Compound  Case  Functional  Remark  Result
P42/nmc-phase ZrO$_2$ with 12.5% Gd and 6.25% Ti cation substitution, compensated by vacancies on 3.12% of the O sites  fully relaxed, single Zr$_{26}$Gd$_4$Ti$_2$O$_{62}$ SQS  DFT (PBEsol)  the same calculation in r2SCAN+rVV10 missed its lab check; the tetragonal cell is distorted, and is tetragonal only on average; the cell is held, and may deform if free  orientationally averaged static dielectric constant, clamped cell 35.8; smallest principal component of the clamped static dielectric tensor 28.7; intermediate principal component of the static permittivity tensor (clamped) 31.5; largest principal static dielectric constant at fixed strain 47.2
clean Rh(111)  Si atom (in SiH; bonded to H, and to 3 Rh of the surface) of reacted SiH4 (split into SiH (on Rh) and 3 × H (on Rh)), surface concentration Γ = 1.01 nm⁻²  r2SCAN ΔSCF on r2SCAN+rVV10 geometries  not checked against measurements; other products may be lower  Si 2p3/2 binding energy shift relative to Si bonded to 4 H in gas-phase SiH$_4$, with the work function of the adsorbate-free surface added -2.87 eV; Si 2p3/2 BE shift due to initial-state effects, relative to Si with bonds to 4 H in SiH$_4$ vapor, with the adsorbate-free surface's WF added 1.17 eV; screening contribution ΔE$_{scr}$ to the Si 2p3/2 XPS shift from Si with 4 H nearest neighbours in SiH$_4$ vapour, after adding the surface's pre-adsorption work function -4.04 eV
w-Al$_{0.583}$Y$_{0.417}$N with a 180° domain wall on (11$\bar{2}$0)  armchair IDB, one random alloy configuration, 240 sites  PBEsol on r2SCAN+rVV10 geometries  not checked against measurements  domain wall energy per unit area 148 mJ/m²; mean areal energy barrier for flat-wall motion over one step 148 mJ/m²
Ir(CH$_2$CHCH$_2$)(CH$_2$CHCH)/Ir(211)  -  rev-vdW-DF2  this method missed its lab check  formation energy referenced to solid Ir and gas-phase CH$_4$ and H$_2$ 3.38 eV